Relaxed structures from a DFT study of C on B's site next to C on N's site in BN (P63/mmc); at the measured lattice

They can include metastable forms, forms that only their symmetry keeps from distorting, and reference structures, such as a clean host or a free molecule. Many lattices were held, and may come from another functional. Learned potentials proposed many of the starting structures, and made any amorphous part.

A supercell with the defect (47 B, 2 C and 47 N atoms), relaxed in r2SCAN:
96
Lattice="7.512 0 6.661 -7.512 0 6.661 0 -8.6741 -6.661" pbc="T T T"
N -1.243 -7.95 -4.994
B 0.011 -7.225 -4.994
B -3.762 -7.946 -1.669
B -1.257 -7.946 -1.673
B 1.245 -7.946 -1.671
B 3.75 -7.946 -1.665
N -2.509 -7.224 -1.672
N -0.005 -7.224 -1.68
N 2.499 -7.224 -1.67
B -2.509 -5.778 -1.676
B -0.006 -5.778 -1.674
B 2.497 -5.778 -1.669
N -1.258 -5.055 -1.684
N 1.247 -5.055 -1.679
N -0.005 -2.887 -1.671
N -1.257 -7.968 1.665
N 1.255 -7.953 1.666
N -6.249 -7.946 1.667
N -3.737 -7.927 1.666
N 3.762 -7.948 1.667
B -4.995 -7.221 1.666
B -2.475 -7.216 1.665
B -0.012 -7.242 1.666
B 2.504 -7.218 1.666
B 5.016 -7.225 1.667
N -4.986 -5.775 1.666
N 2.518 -5.77 1.666
N 5.021 -5.78 1.667
N -2.466 -5.74 1.666
C -0.051 -5.739 1.665
B -6.245 -5.055 1.667
C -1.24 -5.051 1.666
B 3.768 -5.056 1.667
B -3.743 -5.04 1.667
B 1.272 -5.021 1.666
N -3.753 -3.605 1.667
N -1.258 -3.646 1.666
N 1.277 -3.581 1.666
N 3.768 -3.607 1.667
B -2.505 -2.893 1.667
B 0.018 -2.898 1.666
B 2.527 -2.867 1.666
N -2.493 -1.45 1.667
N 0.003 -1.451 1.667
N 2.52 -1.424 1.666
B -1.242 -0.721 1.667
B 1.261 -0.719 1.666
B -1.257 -7.946 5.001
B 1.245 -7.946 4.999
N -2.509 -7.224 4.999
N -0.005 -7.224 5.008
N 2.499 -7.224 4.997
B -2.509 -5.778 5.004
B -0.006 -5.778 5.001
B 2.497 -5.778 4.997
N -3.761 -5.055 4.995
N -1.258 -5.055 5.011
N 1.247 -5.055 5.007
N 3.751 -5.055 4.994
B -6.266 -3.611 4.989
B -3.762 -3.61 4.996
B -1.258 -3.611 5.004
B 1.246 -3.611 5
B 3.75 -3.61 4.992
B 6.254 -3.611 4.985
N -5.013 -2.887 4.993
N -2.509 -2.887 4.996
N -0.005 -2.887 4.998
N 2.499 -2.887 4.996
N 5.003 -2.887 4.992
B -5.014 -1.441 4.994
B -2.51 -1.441 4.994
B -0.006 -1.441 4.994
B 2.498 -1.441 4.994
B 5.002 -1.441 4.994
N -3.761 -0.718 4.994
N -1.257 -0.718 4.992
N 1.247 -0.718 4.992
N 3.751 -0.718 4.995
N 6.255 -0.718 4.997
N 0.015 -5.78 8.328
B -1.239 -5.058 8.328
N -1.242 -3.612 8.328
N 1.261 -3.611 8.328
B -2.494 -2.89 8.328
B 0.008 -2.889 8.328
B 2.506 -2.882 8.328
N -2.499 -1.446 8.327
N 0.007 -1.446 8.328
N 2.512 -1.442 8.328
B -3.739 -0.704 8.327
B -1.249 -0.733 8.327
B 1.26 -0.717 8.327
B 3.764 -0.719 8.328
B -0.006 -1.441 11.655
N 1.247 -0.718 11.657

A supercell with the defect (47 B, 2 C and 47 N atoms), relaxed in HSE06:
96
Lattice="7.512 0 6.661 -7.512 0 6.661 0 -8.6741 -6.661" pbc="T T T"
N -1.241 -7.953 -4.995
B 0.012 -7.227 -4.995
B -3.764 -7.944 -1.669
B -1.259 -7.944 -1.672
B 1.244 -7.944 -1.669
B 3.748 -7.944 -1.665
N -2.511 -7.221 -1.671
N -0.007 -7.221 -1.677
N 2.497 -7.221 -1.669
B -2.511 -5.775 -1.675
B -0.008 -5.776 -1.671
B 2.495 -5.776 -1.668
N -1.259 -5.052 -1.681
N 1.245 -5.053 -1.677
N -0.007 -2.884 -1.67
N -1.256 -7.971 1.665
N 1.256 -7.955 1.666
N 3.764 -7.95 1.667
N -6.247 -7.949 1.666
N -3.735 -7.929 1.665
B -4.993 -7.223 1.665
B -2.473 -7.217 1.665
B -0.012 -7.247 1.666
B 2.506 -7.221 1.666
B 5.018 -7.228 1.667
N -4.984 -5.778 1.666
N 2.519 -5.772 1.666
N 5.023 -5.782 1.666
N -2.462 -5.742 1.665
C -0.052 -5.74 1.665
B -6.243 -5.058 1.666
C -1.24 -5.053 1.665
B 3.769 -5.058 1.666
B -3.74 -5.043 1.666
B 1.274 -5.022 1.665
N -1.256 -3.651 1.665
N -3.751 -3.608 1.667
N 1.279 -3.583 1.665
N 3.769 -3.609 1.666
B -2.503 -2.896 1.666
B 0.018 -2.902 1.665
B 2.529 -2.869 1.665
N -2.491 -1.453 1.667
N 0.005 -1.454 1.666
N 2.522 -1.426 1.665
B -1.24 -0.724 1.666
B 1.262 -0.722 1.666
B -1.259 -7.943 5.001
B 1.244 -7.943 4.998
N -2.511 -7.221 4.999
N -0.007 -7.221 5.006
N 2.497 -7.221 4.997
B -2.511 -5.775 5.004
B -0.008 -5.776 4.999
B 2.495 -5.775 4.996
N -3.763 -5.052 4.995
N -1.26 -5.052 5.01
N 1.245 -5.053 5.005
N 3.749 -5.052 4.994
B -6.268 -3.608 4.99
B -3.764 -3.607 4.996
B -1.26 -3.608 5.004
B 1.244 -3.608 4.999
B 3.748 -3.607 4.992
B 6.252 -3.608 4.986
N -5.015 -2.884 4.993
N -2.511 -2.884 4.996
N -0.007 -2.884 4.999
N 2.497 -2.884 4.996
N 5.001 -2.884 4.993
B -5.016 -1.438 4.994
B -2.512 -1.438 4.995
B -0.008 -1.439 4.995
B 2.496 -1.438 4.995
B 5 -1.438 4.995
N -3.763 -0.716 4.994
N -1.259 -0.716 4.993
N 1.245 -0.716 4.993
N 3.749 -0.716 4.995
N 6.253 -0.715 4.997
N 0.017 -5.782 8.327
B -1.237 -5.06 8.327
N -1.24 -3.615 8.327
N 1.263 -3.614 8.328
B -2.493 -2.893 8.327
B 0.01 -2.892 8.328
B 2.508 -2.885 8.328
N -2.498 -1.448 8.327
N 0.009 -1.449 8.328
N 2.514 -1.445 8.328
B -3.737 -0.706 8.326
B -1.248 -0.736 8.327
B 1.261 -0.72 8.328
B 3.766 -0.722 8.328
B -0.008 -1.439 11.655
N 1.245 -0.716 11.657

A supercell with the defect (47 B, 2 C and 47 N atoms), relaxed in PBEsol:
96
Lattice="7.512 0 6.661 -7.512 0 6.661 0 -8.6741 -6.661" pbc="T T T"
N -1.24 -7.951 -4.994
B 0.013 -7.226 -4.994
B -3.765 -7.945 -1.67
B -1.26 -7.945 -1.675
B 1.243 -7.945 -1.671
B 3.747 -7.945 -1.664
N -2.512 -7.223 -1.674
N -0.008 -7.223 -1.681
N 2.496 -7.223 -1.669
B -2.512 -5.777 -1.678
B -0.009 -5.777 -1.674
B 2.494 -5.777 -1.669
N -1.26 -5.054 -1.683
N 1.244 -5.054 -1.679
N -0.008 -2.886 -1.672
N -1.254 -7.968 1.665
N 1.258 -7.953 1.667
N -6.247 -7.948 1.666
N -3.734 -7.927 1.665
N 3.765 -7.949 1.668
B -4.993 -7.222 1.666
B -2.473 -7.214 1.665
B -0.008 -7.243 1.666
B 2.507 -7.22 1.667
B 5.019 -7.226 1.667
N -4.984 -5.776 1.666
N 2.52 -5.771 1.666
N 5.024 -5.78 1.667
N -2.462 -5.74 1.665
C -0.048 -5.74 1.666
B -6.242 -5.056 1.667
C -1.24 -5.05 1.665
B 3.771 -5.057 1.667
B -3.74 -5.042 1.666
B 1.275 -5.023 1.666
N -3.75 -3.606 1.667
N -1.256 -3.649 1.666
N 1.279 -3.582 1.665
N 3.77 -3.608 1.666
B -2.501 -2.894 1.667
B 0.018 -2.901 1.666
B 2.53 -2.867 1.666
N -2.49 -1.451 1.667
N 0.006 -1.452 1.666
N 2.523 -1.425 1.666
B -1.239 -0.722 1.667
B 1.262 -0.721 1.666
B -1.26 -7.945 5.003
B 1.243 -7.945 4.999
N -2.512 -7.223 5.001
N -0.008 -7.223 5.008
N 2.496 -7.223 4.997
B -2.512 -5.777 5.005
B -0.009 -5.777 5.001
B 2.494 -5.777 4.997
N -3.764 -5.054 4.995
N -1.26 -5.054 5.011
N 1.244 -5.054 5.007
N 3.748 -5.054 4.993
B -6.269 -3.61 4.988
B -3.765 -3.609 4.996
B -1.261 -3.61 5.005
B 1.243 -3.61 5.001
B 3.747 -3.609 4.992
B 6.251 -3.61 4.984
N -5.016 -2.886 4.992
N -2.512 -2.886 4.997
N -0.008 -2.886 5
N 2.496 -2.886 4.997
N 5 -2.886 4.992
B -5.017 -1.44 4.993
B -2.513 -1.44 4.994
B -0.009 -1.44 4.994
B 2.495 -1.44 4.995
B 4.999 -1.44 4.995
N -3.764 -0.717 4.992
N -1.26 -0.717 4.991
N 1.244 -0.717 4.993
N 3.748 -0.717 4.996
N 6.252 -0.717 4.998
N 0.017 -5.781 8.328
B -1.236 -5.058 8.328
N -1.239 -3.613 8.328
N 1.264 -3.612 8.328
B -2.491 -2.891 8.327
B 0.011 -2.89 8.328
B 2.509 -2.883 8.329
N -2.497 -1.446 8.327
N 0.01 -1.447 8.328
N 2.515 -1.443 8.329
B -3.736 -0.704 8.327
B -1.246 -0.734 8.327
B 1.263 -0.718 8.328
B 3.768 -0.72 8.329
B -0.009 -1.44 11.655
N 1.244 -0.717 11.657

A supercell with the defect (47 B, 2 C and 47 N atoms), relaxed in RPBE:
96
Lattice="7.512 0 6.661 -7.512 0 6.661 0 -8.6741 -6.661" pbc="T T T"
N -1.241 -7.951 -4.995
B 0.013 -7.226 -4.995
B -3.764 -7.945 -1.669
B -1.259 -7.945 -1.673
B 1.243 -7.945 -1.67
B 3.748 -7.945 -1.664
N -2.511 -7.222 -1.672
N -0.007 -7.222 -1.679
N 2.497 -7.222 -1.668
B -2.511 -5.776 -1.677
B -0.008 -5.777 -1.673
B 2.495 -5.777 -1.668
N -1.259 -5.053 -1.684
N 1.245 -5.054 -1.678
N -0.007 -2.885 -1.671
N -1.254 -7.969 1.665
N 1.257 -7.954 1.666
N -6.247 -7.948 1.666
N -3.735 -7.929 1.664
N 3.764 -7.949 1.667
B -4.993 -7.223 1.665
B -2.474 -7.216 1.664
B -0.009 -7.243 1.666
B 2.506 -7.22 1.666
B 5.018 -7.226 1.667
N -4.985 -5.777 1.665
N 2.519 -5.772 1.666
N 5.023 -5.781 1.666
N -2.465 -5.743 1.665
C -0.047 -5.741 1.665
B -6.244 -5.057 1.666
C -1.238 -5.052 1.665
B 3.77 -5.057 1.666
B -3.741 -5.043 1.666
B 1.273 -5.025 1.666
N -3.751 -3.606 1.666
N -1.256 -3.647 1.665
N 1.278 -3.583 1.665
N 3.769 -3.608 1.666
B -2.502 -2.894 1.666
B 0.018 -2.9 1.666
B 2.529 -2.868 1.665
N -2.491 -1.451 1.666
N 0.005 -1.452 1.666
N 2.522 -1.426 1.665
B -1.24 -0.722 1.666
B 1.262 -0.721 1.666
B -1.259 -7.945 5.002
B 1.244 -7.945 4.999
N -2.511 -7.222 5.001
N -0.007 -7.222 5.008
N 2.497 -7.222 4.997
B -2.511 -5.776 5.006
B -0.008 -5.777 5.002
B 2.495 -5.777 4.997
N -3.763 -5.053 4.995
N -1.26 -5.053 5.013
N 1.245 -5.054 5.007
N 3.749 -5.054 4.993
B -6.268 -3.609 4.989
B -3.764 -3.608 4.997
B -1.26 -3.609 5.005
B 1.244 -3.609 5.001
B 3.748 -3.608 4.992
B 6.252 -3.609 4.985
N -5.015 -2.885 4.993
N -2.511 -2.885 4.997
N -0.007 -2.885 5
N 2.497 -2.885 4.997
N 5.001 -2.885 4.993
B -5.016 -1.439 4.994
B -2.512 -1.439 4.995
B -0.008 -1.44 4.995
B 2.496 -1.44 4.996
B 5 -1.439 4.995
N -3.763 -0.717 4.993
N -1.259 -0.717 4.992
N 1.245 -0.717 4.994
N 3.749 -0.717 4.996
N 6.253 -0.717 4.998
N 0.016 -5.781 8.327
B -1.237 -5.059 8.327
N -1.24 -3.613 8.327
N 1.263 -3.613 8.328
B -2.492 -2.891 8.327
B 0.01 -2.89 8.328
B 2.509 -2.884 8.328
N -2.498 -1.447 8.326
N 0.009 -1.448 8.328
N 2.514 -1.443 8.328
B -3.737 -0.705 8.326
B -1.247 -0.734 8.326
B 1.262 -0.719 8.328
B 3.767 -0.72 8.328
B -0.008 -1.44 11.655
N 1.245 -0.717 11.657
